DFT results

| compound | symmetry | functional | result | experiment |
|---|---|---|---|---|
| K2IF | P4/nmm | r2SCAN shifted to the HSE06 gap+SOC | refractive index at 589 nm (across c) 1.68; refractive index at 589 nm (along c) 1.66 | - |
| Rb2ThCl8 | C2/m | r2SCAN+rVV10 shifted to the HSE06 gap | refractive index at 589 nm (along b) 1.62; refractive index at 589 nm (at 15° from a) 1.64; refractive index at 589 nm (at 38° from c) 1.91 | - |
| NiMoO₄·H₂O | C2/c, no. 15 | r2SCAN+U shifted to the HSE06 gap | refractive index at 589 nm (at 4° from c) 1.92; refractive index at 589 nm (along b) 1.95; refractive index at 589 nm (nearly perpendicular to the bc plane) 2.04 | - |
| CsMn₂Br₆ | C2/m, no. 12 | r2SCAN+U+rVV10 shifted to the HSE06 gap | refractive index at 589 nm (nearly perpendicular to the bc plane) 1.66; refractive index at 589 nm (at 9° from c) 1.85; refractive index at 589 nm (along b) 2.34 | - |
| CaV2O2F8 | C2/m | r2SCAN+rVV10 shifted to the HSE06 gap | refractive index at 589 nm (perpendicular to the bc plane) 1.61; refractive index at 589 nm (along b) 1.63; refractive index at 589 nm (along c) 1.83 | - |
| Sr2TcO3N | Cmcm | r2SCAN shifted to the HSE06 gap | refractive index at 589 nm (along a) 2.24; refractive index at 589 nm (along b) 3.25; refractive index at 589 nm (along c) 0.73 | - |
| Sr₄PSe₂Br | P2/m, no. 10 | r2SCAN+rVV10 shifted to the HSE06 gap | refractive index at 589 nm (along b) 2.47; refractive index at 589 nm (at 38° from c) 2.51; refractive index at 589 nm (at 19° from a) 2.61 | - |
| Hg₂CdS₃ | Cmc2₁, no. 36 | r2SCAN+rVV10 shifted to the HSE06 gap | refractive index at 589 nm (along a) 2.67; refractive index at 589 nm (along b) 2.67; refractive index at 589 nm (along c) 2.70 | - |
| TlInGeCl6 | P312 | r2SCAN+rVV10 shifted to the HSE06 gap | refractive index at 589 nm (across c) 2.00; refractive index at 589 nm (along c) 1.99 | - |
| Cs₄US₅ | I4, no. 79 | r2SCAN shifted to the HSE06 gap+SOC | refractive index at 589 nm (across c) 2.41; refractive index at 589 nm (along c) 2.15 | - |
| Cs₄Ac₃BiS₈ | R3̄m, no. 166 | r2SCAN shifted to the HSE06 gap+SOC | refractive index at 589 nm (across c) 2.45; refractive index at 589 nm (along c) 2.30 | - |
| C₅H₂F₂N₂O₃ | P2₁/c, no. 14 | r2SCAN+rVV10 shifted to the HSE06 gap | refractive index at 589 nm (at 9° from c) 1.74; refractive index at 589 nm (nearly perpendicular to the bc plane) 2.13; refractive index at 589 nm (along b) 2.19 | - |
| CsCeS₃ | C2/m, no. 12 | r2SCAN+rVV10 shifted to the HSE06 gap | refractive index at 589 nm (at 55° from a) 1.71; refractive index at 589 nm (at 21° from c) 2.45; refractive index at 589 nm (along b) 2.65 | - |
| sodium germanide | C2/c, no. 15 | r2SCAN shifted to the HSE06 gap | refractive index at 589 nm (along b) 4.09; refractive index at 589 nm (at 59° from c) 4.31; refractive index at 589 nm (at 31° from a) 5.02 | - |
| C₁₂H₁₂N₁₀O₁₀S₂Zn | P1̄, no. 2 | r2SCAN+rVV10 shifted to the HSE06 gap | refractive index at 589 nm (at 25° from a) 1.61; refractive index at 589 nm (at 29° from b) 1.72; refractive index at 589 nm (at 56° from c) 1.81 | - |
| Ge2S3Br2 | P-1 | r2SCAN+rVV10 shifted to the HSE06 gap | refractive index at 589 nm (at 8° from a) 2.18; refractive index at 589 nm (at 35° from c) 2.19; refractive index at 589 nm (at 24° from b) 2.19 | - |
| C₇H₆AgN₅ | P2₁/c, no. 14 | r2SCAN+rVV10 shifted to the HSE06 gap | refractive index at 589 nm (along b) 1.69; refractive index at 589 nm (along c) 2.00; refractive index at 589 nm (perpendicular to the bc plane) 2.31 | - |
| Ba₂MgFe₂B₂P₄O₁₈ | P1̄, no. 2 | r2SCAN+U shifted to the HSE06 gap | refractive index at 589 nm (at 29° from c) 1.69; refractive index at 589 nm (at 50° from a) 1.70; refractive index at 589 nm (at 37° from b) 1.71 | - |
| dysprosium tungstate | C2/c, no. 15 | r2SCAN shifted to the HSE06 gap | refractive index at 589 nm (along b) 2.04; refractive index at 589 nm (at 33° from a) 2.08; refractive index at 589 nm (at 52° from c) 2.11 | - |
| AuBrF₆ | P2₁, no. 4 | r2SCAN+rVV10 shifted to the HSE06 gap | refractive index at 589 nm (at 35° from a) 1.60; refractive index at 589 nm (at 44° from c) 1.80; refractive index at 589 nm (along b) 1.94 | - |
| Al2Se2S | Imm2 | r2SCAN+rVV10 shifted to the HSE06 gap | refractive index at 589 nm (along a) 2.36; refractive index at 589 nm (along b) 2.36; refractive index at 589 nm (along c) 2.38 | - |
| BaPbAl₄O₈ | Imm2, no. 44 | r2SCAN shifted to the HSE06 gap | refractive index at 589 nm (along a) 1.82; refractive index at 589 nm (along b) 1.82; refractive index at 589 nm (along c) 1.83 | - |
| BaOsF₆ | R3̄, no. 148 | r2SCAN shifted to the HSE06 gap | refractive index at 589 nm (across c) 1.71; refractive index at 589 nm (along c) 1.74 | - |
| AlNbO4 | C2/m | r2SCAN shifted to the HSE06 gap | refractive index at 589 nm (along b) 1.97; refractive index at 589 nm (at 12° from a) 2.00; refractive index at 589 nm (at 11° from c) 2.06 | - |
| potassium tetrachloroborate | P2₁/m, no. 11 | r2SCAN+rVV10 shifted to the HSE06 gap | refractive index at 589 nm (along b) 1.62; refractive index at 589 nm (at 35° from c) 1.62; refractive index at 589 nm (at 43° from a) 1.64 | - |
| Tl₂ZnSnCl₆ | P1, no. 1 | r2SCAN+rVV10 shifted to the HSE06 gap | refractive index at 589 nm (at 23° from c) 2.03; refractive index at 589 nm (at 20° from a) 2.11; refractive index at 589 nm (at 60° from b) 2.12 | - |
| AgCN₄H₄ | P1̄, no. 2 | r2SCAN+rVV10 shifted to the HSE06 gap | refractive index at 589 nm (at 4° from b) 1.74; refractive index at 589 nm (at 28° from c) 1.76; refractive index at 589 nm (nearly perpendicular to the bc plane) 2.44 | - |
| BiPO4 | I41/amd | r2SCAN shifted to the HSE06 gap | refractive index at 589 nm (across c) 1.95; refractive index at 589 nm (along c) 2.06 | - |
| K2TlTiCl6 | P-1 | r2SCAN+U+rVV10 shifted to the HSE06 gap | refractive index at 589 nm (at 19° from b) 1.81; refractive index at 589 nm (at 40° from a) 1.83; refractive index at 589 nm (at 58° from a) 1.85 | - |
| ScInSeS | R3m, no. 160 | r2SCAN shifted to the HSE06 gap | refractive index at 589 nm (across c) 3.45; refractive index at 589 nm (along c) 3.56 | - |
| TlMgVBr₆ | C2, no. 5 | r2SCAN+U+rVV10 shifted to the HSE06 gap | refractive index at 589 nm (at 32° from a) 2.09; refractive index at 589 nm (along b) 2.13; refractive index at 589 nm (at 33° from c) 2.24 | - |
| CdCl2-type cadmium bromide | - | r2SCAN+rVV10 shifted to the HSE06 gap | refractive index at 589 nm (across c) 2.06; refractive index at 589 nm (along c) 2.02 | refractive index 1.866 (at 589 nm, least principal value) |